Simulation summary

According to DFT (r2SCAN), HfTiPt3Ni3 in Fmmm has an energy of mixing from Ti2Pt3Ni3 and Hf2Pt3Ni3 in the Pmmm structure of 9.465 meV/atom.